InP (F-43m, No. 216), interstitial Li at the perfect screw dislocation, Burgers vector 1/2⟨110⟩, line along ⟨110⟩, core structure: glide set, reconstructed with a double period, one defect per 16.7 Å of line by r²SCAN => Li nearest-neighbour distance at the dislocation core (q = +1) 2.69 Å, Löwdin charge on Li at the dislocation core in charge state +1 0.76 e, core-centre distance of the minimum-energy site, charge +1 2.0 Å, excess Voronoi volume of its most stable site in the clean dislocation core, for charge state +1 3.6 %
an extra C atom in amorphous Ta75Si25, in one cell, at the highest saddle of the easiest endless path, with nearby atoms Si 2.02, Ta 2.05, Ta 2.06, Ta 2.13, Ta 2.45 Å away by r²SCAN (remark: a learned potential made the glass) => imaginary wavenumber of C with the host held fixed, lowest of its three modes 219 1/cm, C local vibrational mode (LVM) frequency (middle of three, fixed host) 622 1/cm, highest of the three C vibrational frequencies with host atoms fixed 780 1/cm
hexafluoroacetylacetone (enol) adsorbed on hydroxylated β-Ga2O3(010), with 5.8 terminal OH and 5.8 bridging OH per nm², molecular adsorption, coverage 0.73 nm⁻² by rev-vdW-DF2//r2SCAN+rVV10 (remark: not checked against measurements) => E_slab+ads − E_slab − E_ads,free -0.76 eV
m-HfO2, Mg_Hf–Si_Hf pair, charge -1, spin 1/2, about C1 symmetry, nucleus: Hf with 7 O at 2.06 to 2.24 Å, 3.06 Å from the atom with the most spin by HSE (remark: this charge is never the stable one; the isotropic part lacks core polarization) => isotropic component of the ¹⁷⁷Hf hyperfine tensor -8.89 MHz, ¹⁷⁷Hf dipolar HFC A_dip (A∥ = A_iso + 2A_dip) -0.42 MHz
monoclinic ZrO2 (P21/c), Co on Zr's site, charge +2, spin 5/2, about C1 symmetry, nucleus: O with 1 Co at 1.92 Å and 3 Zr at 2.21 to 2.40 Å, 1.92 Å from the atom with the most spin by HSE (remark: a lower, rearranged state exists; the ground state is unsure) => ¹⁷O HFC principal value A_ii (lowest in magnitude) -0.36 MHz, ¹⁷O HFC principal value A_ii (second largest in magnitude) -4.74 MHz, largest-magnitude principal value of the ¹⁷O hyperfine tensor -7.15 MHz, core-polarisation term of the isotropic ¹⁷O HFCC 1.59 MHz
gaseous BH2(NiPr2), name: (diisopropylamino)borane by binary-encounter-Bethe (BEB) theory on G0W0 levels//ωB97X-D3(BJ) (remark: this method missed its lab check) => peak total electron-impact ionisation cross-section 22.3 Å²
NiAl (Pm-3m, No. 221), scandium diffusing by the vacancy mechanism, replacing aluminum, with an aluminum-site vacancy as its partner by optB86b-vdW on r2SCAN geometries (remark: not checked against measurements; an upper bound; activation energies built on it missed their lab check) => migration barrier in all three dimensions 1.92 eV, highest saddle-point energy for solute jumps, relative to the most stable solute–vacancy pair 1.14 eV
amorphous In-Ga-Zn oxide (In:Ga:Zn = 5:1:6), Zn atom (with a share of the trapped electrons; neighbours O at 1.93, 2.08 and 2.13 Å; nearest metal Zn at 2.46 Å; 1.64 Å from the defect) at an O vacancy with one H 2.7 Å away (charge -1; as H on metal; the missing O was bonded to 1 In and 3 Zn; the metals nearest to the vacant site are Zn at 1.6 Å, Zn at 1.8 Å, In at 2.0 Å, Zn at 2.2 Å and Zn at 3.1 Å) by LAK ΔSCF on r2SCAN geometries (remark: not checked against measurements; a learned potential made the glass; it may ionize in a larger cell; metals trap two of the electrons, and in HSE06 such forms are almost never as stable as charge +1; without the cell's charged background, about 0.2 eV higher per unit of positive charge) => Zn 2p core-level shift (CLS) from the mean Zn binding energy in the pristine film -0.28 eV
hydrogen substituting for oxygen (H_O) in amorphous InGaZnO4 generated with a cooling rate of 270 K/ps, Fermi energy set to the CBM, with respect to ½O2 and ½H2 by r²SCAN (remark: a learned potential made the glass; not checked against measurements; some of its traps are shallow in r2SCAN, and may ionise in a larger cell; at some sites another trap is over 1 eV lower) => site-to-site standard deviation of the formation energy in charge state -1 0.52 eV
TaB2 (P6/mmm), Na migration by the vacancy mechanism, on Ta's site, paired with a vacancy of Ta by PBEsol on r2SCAN geometries (remark: not checked against measurements; a structure wasn't relaxed in its final electronic state) => impurity–vacancy binding energy (positive if attractive) -0.01 eV
a-GeO2, reaction Ge-O + HCl → Ge-Cl + H-O of one molecule with one Ge-O bond, at the transition state for a single 1.74 Å bond picked because its product lies low, with 4 O on the attacked Ge and 2 Ge on the leaving O at 136° to the bond by r2SCAN+rVV10 (remark: a learned potential made the glass; the attacked bond doesn't fully break) => imaginary-mode wavenumber with the rest of the host held rigid 603 1/cm, distance of the departing oxygen atom from the attacked germanium atom 1.85 Å, Ge–Cl_mol distance at the attacked Ge 2.63 Å, distance of the transferred hydrogen atom from the molecule's chlorine atom 1.53 Å, separation between the departing oxygen and the hydrogen being transferred 1.24 Å
beta-Si3N4, V_N–H_i pair, at the N site with 3 Si neighbors (average distance 1.73 Å), spin moment 0 μB in the +2 charge state and 1 μB in the +1 charge state by HSE (remark: one charge is never the lowest (negative U); other motions may carry the capture; such barriers missed their lab check, and real ones can be far lower) => Marcus barrier for conduction-band electron capture by the +2 charge state 0.82 eV
ordered Hf0.5Zr0.5O2 (P-1, No. 2), point defect K_Zr, ordered alloy by HSE (remark: a further charge may be stable) => maximum stable charge state 1 e, minimum stable charge q_min -3 e
ZrSi2 (Cmcm), Pd on Si's site, the lowest of the inequivalent sites by PBEsol on r2SCAN geometries (remark: not checked against measurements) => heat of solution of palladium (references: bulk Pd and bulk Si) -0.52 eV
ScAl (Pm-3m, No. 221), silver diffusing by the vacancy mechanism, replacing aluminum, with an aluminum-site vacancy as its partner by PBEsol on r2SCAN geometries (remark: not checked against measurements; the whole cell distorts, so it may depend on the cell's size; an upper bound; activation energies built on it missed their lab check) => migration barrier in all three dimensions 2.56 eV, highest saddle-point energy for solute jumps, relative to the most stable solute–vacancy pair 2.31 eV
bare (100)-oriented copper surface, W atom (in C5O5W; bonded to 5 C, and to 4 Cu of the surface) of reacted W(CO)6 (split into C5O5W (on Cu) and CO (on Cu)), coverage = 0.99/nm2 by r2SCAN on r2SCAN+rVV10 geometries (remark: other products may be lower) => ground-state partial charge on W from Bader analysis 1.38 e, Bader atomic charge q(W) in the core-hole final state, hole charge counted 1.03 e, adsorbate Bader electron gain in the core-hole state (overstates charge transfer) 0.91
bilayer of ZrSSe (S-Zr-Se from the bottom) on GaSe midway between AbbA BaC and AbbA CbA stacking, stacking notation starts at the bottom, capitals mark anions, common in-plane lattice imposed on the layers by rev-vdW-DF2 (remark: not checked against measurements; sensitive to the choice of valence shells) => E_rel (reference stacking: AbbA BaC) 5.58 meV per unit cell, vertical distance between the nearest atomic planes of adjacent layers 3.193 Å
amorphous indium gallium zinc oxide with an atomic ratio of In:Ga:Zn = 2:3:1, O atom (neighbours Ga at 1.89 Å (which has 4 O), Zn at 1.93 Å (3 O), In at 2.24 Å (5 O), In at 2.32 Å (5 O); 3.08 Å from the defect) at an O vacancy with one H 6.0 Å away (charge -1; as H on metal; the missing O was bonded to 1 In and 2 Ga; the metals nearest to the vacant site are In at 2.0 Å, Zn at 2.3 Å, Ga at 2.5 Å, Ga at 3.0 Å and In at 3.1 Å) by r2SCAN ΔSCF (remark: not checked against measurements; a learned potential made the glass; it may ionize in a larger cell; metals trap two of the electrons, and in HSE06 such forms are almost never as stable as charge +1; without the cell's charged background, about 0.2 eV higher per unit of positive charge) => O 1s core-level shift (CLS) from the mean O binding energy in the pristine film 0.83 eV
the gas-phase protolysis Ti(CH3)Cl3 + CH3CH(CH3)OH → Ti(CH3CH(CH3)O)(CH3)Cl2 + HCl by PW6B95-D3(BJ)//ωB97X-D3(BJ) (remark: the same calculation in ωB97M-V missed its lab check on transition metals' reaction enthalpies) => reaction enthalpy ΔH_r (298 K) -11.3 kJ/mol
N at a subsurface interstitial site of the Si-terminated hexagonal-phase MoSi2(10-11) surface, most favorable subsurface site in the top 2.15 Å for the most weakly adsorbed atom at a coverage of 9.8 N atoms per nm² (7 per supercell), the rest left on the surface by rev-vdW-DF2 (remark: the layer reconstructs the surface, and other reconstructions may be lower; a whole plane shifted sideways, so it may depend on the slab's size) => maximum host displacement Δr_max due to all N atoms in the cell 1.88 Å, total host strain energy E_strain from all N atoms in the cell 5.48 eV
two-Si-coordinated N dangling bond with extra F near the interface of Si3N4 and the polar faces of GaN, depth 5.4 Å in a-Si3N4 from interface 1 with the Ga face (0001) of GaN by r²SCAN (remark: one site in one model; one charge is only metastable; the glass itself may hold the carrier; a lower structure may be missing; the passivant doesn't stay bonded at the defect; the defect moves or rebonds away from this site; a nearby site is lower; a lower state of another sort isn't counted; the same calculation in HSE06 missed its lab check) => E_t − E_v (0/-1), GaN -0.24 eV
polar Pca2₁ phase of HfO2 with 6.25 cat.% Er and compensating vacancies on 1.56% of O sites, (001) film with ε_xx = ε_yy = +2% in the film plane, one Hf30Er2O63 SQS supercell, homogeneous reversal, former spacer layers carrying the polarization afterwards and former polar layers acting as spacers by r2SCAN+rVV10 (remark: this method missed its lab check; the path passes a structure below both polar states; probably an upper bound; real films switch at far lower fields) => intrinsic coercive field for forward switching, from the steepest slope of the energy path 28.4 MV/cm, intrinsic coercive field for backward switching, from the steepest slope of the energy path 33.2 MV/cm
wurtzite GaN (P63mc), Ca on Ga's site next to F on N's site, charge -1, atom: F with 2 Ga at 1.88 to 2.11 Å and 1 Ca at 2.14 Å, part of the defect by r²SCAN => ground-state q_Bader(F) -0.84 e
alpha-Al2O3 (R-3c), Ga on Al's site next to a vacancy of Al, charge -1, spin 1, about C1 symmetry, nucleus: O with 4 Al at 1.86 to 2.01 Å, 2.5 Å from the atom with the most spin by DD-PBE0 on HSE06 geometries (remark: the sign means little, as η is near 1) => nuclear quadrupole coupling constant of ¹⁷O -1.06 MHz
wz-Al0.75Sc0.25N:Mg,Ti with 8.33% Mg and 8.33% Ti as percentages of all cation sites, zero stress, one Al28Sc12Ti4Mg4N48 SQS supercell, coherent switching path through the planar layered-hexagonal structure by DFT-LDA (remark: the same calculation in r2SCAN+rVV10 missed its lab check; real films switch at far lower fields) => intrinsic coercive field for forward switching, from the steepest slope of the energy path 5.1 MV/cm, intrinsic coercive field for backward switching, from the steepest slope of the energy path 4.0 MV/cm
octafluorocyclobutane adsorbed on hydroxylated bixbyite In2O3(111), with 3.4 bridging OH per nm², molecular adsorption, coverage 0.56 nm⁻² by r2SCAN+rVV10 => net atoms-in-molecules (Bader) charge on the adsorbate -0.05 e, E_vac(after adsorption) − E_vac(before adsorption) 0.06 eV
Si-Si scission by HF(aq) (Si model cluster: Si(OH)3-Si(SiH3)3), plus 3 explicit H2O, etchant conc. 1 M, proceeding associatively by LC-ωPBE-D3(BJ)/SMD//B3LYP-D4 (remark: this method missed its lab check; the change with temperature is unreliable) => log10 of the Eyring rate constant per bond (s⁻¹) at 80 °C and 1 M etchant 0.8
O vacancy near the interface of orthorhombic Hf0.5Zr0.5O2(100) on amorphous Al2O3, at a depth of 2.3 Å in amorphous Al2O3 from interface 1, 3-fold coordinated by Al by r²SCAN (remark: one site in one model; shallow levels aren't counted; a lower structure may be missing) => stable charge state with the Fermi level at the VBM of orthorhombic Hf0.5Zr0.5O2 2 e, stable charge state (E_F at CBM of orthorhombic Hf0.5Zr0.5O2) 0.00 e
Si0.5Ge0.5(100)(2×1) with one Cl per dimer atom, etch step (*Ge)(*Si)SiCl2 + Cl2(g) → (*Ge)SiCl3 + *SiCl (Cl2 breaking the Si-Si back bond; once the site has reacted with 1 Cl2), surface area of 1.22 nm² per cell by r2SCAN+rVV10 (remark: includes the strain of a crowded layer; one random arrangement of the alloy) => length of the new Si-Cl bond in the product (shorter of two) 2.05 Å, length of the new Si-Cl bond in the product (longer of two) 2.10 Å
solution equilibrium [Pd(H2O)4]^2+ + C10H12N2O8^4- <=> [Pd(C10H12N2O8)]^2- + 4 H2O (water as solvent), ligand, in any protonation state: ethylenediaminetetraacetate by PBE0-D3(BJ)/SMD//B3LYP-D4 with no outer waters (remark: the same calculation in ωB97M-V/SMD missed its lab check; the method's mean absolute error on like measurements is 10.0 log units) => log K for binding at 25 °C 57.2
H3O⁺-accompanied HF cleavage of the Si-N bond of SiF2-NH in the SiF2NH(SiH2NH) ring (aq, silicon nitride cluster), reactants plus 3 explicit H2O, preformed etchant complex conc. 1 M, associative mechanism by ωB97M-V/SMD//B3LYP-D4 (remark: this method missed its lab check; rough, as its top isn't a saddle; ωB97M-V's Si-N barriers are far below those from measured etch rates) => ΔG‡ at 25 °C (maximum rise in G from the reactants or any prior minimum) 27.2 kJ/mol, lg(k/s⁻¹) per bond from Eyring theory at 25 °C and c(preassociated etchant) = 1 mol/L 8.0
α-cristobalite SiO2(101) with 4.9 single silanols per nm², band of the Si-O stretch of OH bonded to Si (mixed with the motion of the slab's own bonds; bend of OH bonded to Si; the higher in wavenumber of 2 such; 2 modes per cell) at the reacting site after the step O-H* + SiMe2(NMe2)2 → O-SiMe2(NMe2)* + HNMe2, 1.6 nm² cell by rev-vdW-DF2 (remark: the product may have lower forms) => average length of the stretching bonds 1.632 Å